DFT results

Zr4TiIn5 (P4/mmm), (110) surface, 8.7 Å film
functional: BEEF-vdW
E_vac − EF: 4.06 eV

Li2UBr6 (C2/m), (110) surface, 11.3 Å film
functional: HISS
remark: doubtful: the cells may be in different spin or electronic states, so their differences needn't come from the stated change
calculated electronic band gap: 4.43 eV

Bi2O2Se (I4/mmm, #139), Cr-on-Bi substitution (Cr_{Bi}), 1-in-10 replacement
functional: r2SCAN+rVV10
remark: doubtful: the result may have an error that comes from the set-up or the analysis
largest atomic spin magnetic moment: 2.706 μB

stannite-type Cu2ZnGeS4, Pt-on-Zn substitution (Pt_{Zn}), 1-in-4 replacement
functional: MS0
remark: doubtful: it includes the strain energy of another functional's geometry
substitutional energy: 2.48 eV